Computed values

a regular Si-Si bond near the interface of SiO2 on Si(001) (model 3), 1.6 Å into the Si from interface 1, at a site bonded to 1 O + 3 Si
functional: DFT-HSE06
remark: one site in one model
shortest distance across the site, Si-Si (charge state 0): 2.34 Å